Computed values

We ran GFN1-xTB (tight binding) on Al3P2As (P3m1) and found that its bulk modulus is 69 GPa. When In2GaSb2As (Imm2) is calculated with GGA-PBEsol, the shear modulus (Hill average) is 24.48 GPa, the Young's modulus (Hill average) is 62.88 GPa, the Poisson's ratio (Hill average) is 0.284, the Vickers hardness (empirical estimate) is 3.697 GPa, the longitudinal speed of sound in a polycrystal is 3.795 km/s and the transverse speed of sound in a polycrystal is 2.084 km/s. We ran GGA-PBEsol on ScInAl2S6 (R3) and found that its lowest optical phonon at the zone centre (negative if imaginary) is 94.85 cm⁻¹, its mean electronic relative permittivity is 8.383, its long-wavelength refractive index (mean over directions) is 2.895 and its birefringence (extraordinary less ordinary index) is -0.009. We ran AM05 on Sr2ZnS3 (Pnma) (biaxial ε∥ = -1.2%, (001) plane) and found that its theoretical band gap is 2.45 eV.